crystal  symmetry  case  functional  remark  CBM depth below vacuum [eV]
Mg2SSe  R-3m  (11-20) surface, 7.5 Å film  r²SCAN  -  3.28
rutile GeO2  P4_2/mnm  (100) surface plane, 13.3 Å thin film  r²SCAN  -  5.92
CdZnSe2  P3m1  (11-20) surface, 8.4 Å film  GGA-PBE  -  4.14
Bi2 Sb2 Se1 Te5  -  2D sheet  HSE  doubtful  4.39